compound, space group, theory, remark, result
monoclinic MgMnO7P2, #5, r²SCAN+U, -, ΔE_f -2.67 eV/atom
Sr2CuInO3S, P4/nmm, r²SCAN + spin-orbit coupling, "The undoped crystal's own electrons and holes change the coefficient by 10 μV/K or more up to 10¹⁸ per cm³ at 900 K, and the second set's often at heavier doping and lower temperature too. Those values hang on the gap, and on giving electrons and holes the same relaxation time. r2SCAN usually makes a gap too narrow. HSE06 gives these bands a gap of 2.00 eV", thermoelectric power of the undoped crystal at 600 K -720 uV/K; thermoelectric power of the undoped crystal at 900 K -491 uV/K
tetragonal Ag3Sn, #139, PBEsol + spin-orbit coupling, -, superconducting critical temperature T_c at μ* = 0.10 0.24 K; superconducting critical temperature T_c at μ* = 0.16 0.00 K
LaVO4, I41/a, r2SCAN meta-GGA, -, u_rms of La along c at 298 K 0.070 Å; r.m.s. amplitude of thermal vibration of La transverse to the c-axis at T = 298 K 0.079 Å; u_rms of V along c at 298 K 0.077 Å; r.m.s. amplitude of thermal vibration of V transverse to the c-axis at T = 298 K 0.066 Å; u_rms of O along c at 298 K 0.096 Å; r.m.s. amplitude of thermal vibration of O transverse to the c-axis at T = 298 K 0.096 Å